DFT results

DFT-PBEsol gives La2NiAs in Pnma a V/N of 23.7 Å³ per atom.
DD-r2SCANH predicts that C6H2B2Cl2Se4 in P-1 ((001) in-plane biaxial strain of -3%, no out-of-plane cell relaxation) has a computed lowest direct bandgap of 4.889 eV.